the aqueous cleavage of the Si-N bond of Si(NH2)3-N(CH3)SiH3 (a cluster model of SiCN) by HF with H3O⁺, 3 further explicit waters, etchant at 1 mol/L, its parts already together, associative path
functional: r2SCAN-D4/SMD//B3LYP-D4
remark: this method missed its lab check
Gibbs free energy at 25 °C of adduct intermediate Int1 referenced to the infinitely separated reactants: -53.8 kJ mol⁻¹
G(TS2, 2 H transfers) − G(separated reactants) at 25 °C: -56.5 kJ mol⁻¹
Gibbs energy ΔG of the 2nd intermediate (addition complex) relative to the infinitely separated reactants at 25 °C: -100.6 kJ mol⁻¹
G(INT3, adduct) − G(separated reactants) at 25 °C: -99.3 kJ mol⁻¹

wet-etch scission of the Si-Si bond of the phosphorus-doped silicon model cluster SiF3-SiH2PH2 by HF2⁻, 3 additional explicit H₂O, etchant at 1 mol L⁻¹, associative reaction path
functional: ωB97M-V/SMD//B3LYP-D4
remark: this method missed its lab check
Gibbs free energy at 25 °C of adduct intermediate Int1 referenced to the infinitely separated reactants: -17.5 kJ mol⁻¹
G(TS2) − G(separated reactants) for the Si–F bond-forming and H-transfer step at 25 °C: 3.0 kJ mol⁻¹
Gibbs energy ΔG of the 2nd intermediate (addition complex) relative to the infinitely separated reactants at 25 °C: -8.3 kJ mol⁻¹
ΔG_TS3 relative to the separated reactants, Si-Si cleavage, 25 °C: 37.3 kJ mol⁻¹
Gibbs free energy change ΔG from the free reactants to the 3rd intermediate (bond broken, central atom bearing a new group) at 25 °C: 20.9 kJ mol⁻¹
free energy of the product complex with respect to the isolated reactants at 25 °C: -155.5 kJ mol⁻¹

HF2⁻-induced splitting of Sn(OH)3-OSn(OH)3 (SnO2 model cluster) at its Sn–O bond under aqueous conditions, no added explicit water, 1 mol L⁻¹ etchant, pathway initiated by coordination of the incoming group at the metal
functional: PBE0-D3(BJ)/SMD//B3LYP-D4
remark: this method missed its lab check; includes the metal's uptake of water; the metal may hold too few waters; with so few waters the separated reactants lie too high, so the etchant seems too reactive; forms with a further bridge, which can be much lower, were left out
ΔG(INT1) at 25 °C relative to separated reactants (scissile bond intact, incoming non-water ligand coordinated to the metal): -52.8 kJ mol⁻¹
ΔG of TS2 vs. separated reactants (Sn–F formation, 25 °C): -16.7 kJ mol⁻¹
relative Gibbs energy ΔG of INT2 (bond uncleaved, incoming non-water group bound to the metal, 25 °C, separated reactants as zero): -78.1 kJ mol⁻¹
ΔG(separated reactants → H-transfer TS3) at 25 °C: -33.5 kJ mol⁻¹